First-principles data

rev-vdW-DF2 run on C49 HfSi2 (Cmcm), (100) face, 9.1 Å film (remark: doubtful: it includes the strain energy of another functional's geometry) finished: surface energy = 2.17 J/m²
DFT-PBEsol run on antifluorite Mg2Ge, (111) face, 14.7 Å film finished: surface energy = 0.64 J/m²